Calculations on Be4Ba4Ge19(110) (I-43m) with r2SCAN meta-GGA (remark: may be polar) yield a surface energy of 0.97 J/m².